Formula, System, Functional, Remark, Result
N on O's site in amorphous InGaZnO4 (cooled at 270 K/ps), "at an O site originally bonded to Ga at 1.82 Å, In at 2.14 Å, In at 2.32 Å", HISS, "a learned potential made the glass; not checked against measurements, and a related check on crystals missed; a single hole may be bound too weakly; one site in one model", effective correlation energy U -0.41 eV
Si substituting for C close to the interface of SiO₂ with the polar 4H-SiC surfaces, "1.1 Å deep in 4H-SiC from interface 1, SiO₂ on the (0001) Si face, 4-fold Si-coordinated site", r2SCAN meta-GGA, one site in one model; the same calculation in HSE06 missed its lab check, effective correlation energy U (charge +1) 0.59 eV
Si dangling bond (backed by three Si) near the interface of HfO2/SiO2 on Si(001) (model 2), "in the silicon layer, 0.6 Å away from interface 4 with SiO₂, bottom (001) face", r2SCAN meta-GGA, one site in one model; the same calculation in HSE06 failed its lab check, effective correlation energy U (charge 0) 0.82 eV
Si vacancy near the interface of SiO2 on Si(001) under 1.5% biaxial compression, "2.1 Å into the Si from interface 1, at a site bonded to 4 Si", r2SCAN meta-GGA, one site in one model; the same calculation in HSE06 missed its lab check, effective correlation energy U (charge 0) 0.09 eV; effective correlation energy U (charge -1) 0.47 eV
one N atom replacing one O atom in amorphous In-Ga-Zn oxide (In:Ga:Zn atomic ratio 2:1:1), at the oxygen site bound to gallium at 1.86 and 1.90 Å and to indium at 2.05 Å before defect formation, HSE06 hybrid DFT, "a learned potential made the glass; not checked against measurements, and a related check on crystals missed; a single hole may be bound too weakly; one site in one model", effective correlation energy U 0.90 eV